Computed values

Crystal, Symmetry, Functional, Result
AsNO, No. 9, DFT-PBEsol, computed smallest direct gap 3.023 eV
ZrTiAu8, No. 83, EAM (force field), transverse speed of sound in a polycrystal 1.132 km/s; elastic Debye temperature 145.9 K